[CAM-B3LYP+SOC] CsAgPo (space group P4/nmm), under biaxial strain of +3% in the (001) plane: softest optical mode frequency at q = 0 (negative if unstable) = 26.29 cm^-1
[HSE] CaZrN2 (space group R-3m), -0.5% biaxial strain in the (0001) plane: theoretical band gap = 1.4 eV
[GGA-PBEsol] MgWCl6 (space group R-3): softest optical mode frequency at q = 0 (negative if unstable) = 99.65 cm^-1
[HSE] V2NbCN2 (space group Imm2): density of electronic states g(E) within roughly 0.4 eV on either side of the Fermi level = 0.169 states/eV per atom
[DFT-LDA] K2InLiTeSe (space group I212121) (remark: doubtful: the gap is so narrow that the bands may be crossed or inverted): theoretical band gap = 0.1 eV
[HSE] In2Ga4AsP3Sb2 (space group C2): theoretical band gap = 0.7 eV
[r²SCAN+D3(BJ)-ATM] KRhSe2 (space group P-3m1): ε_s = 12
[MACE-MPA-0 (machine-learned potential)] AlSbO4 (space group P21/c): ΔH_f = -2.3 eV atom⁻¹